First-principles data

crystal  space group  functional  volume per atom [Å^3/atom]
LaGdZn2Sb2O2  P4mm  r2SCAN  20.7
silver cadmium indium fluoride (AgCdInF6)  P42nm, tetragonal  r2SCAN  15.6
Sb2SeY3  Immm, orthorhombic  r2SCAN+rVV10  27.6
intermetallic Y2Fe3  Cmce, orthorhombic  r2SCAN  19.0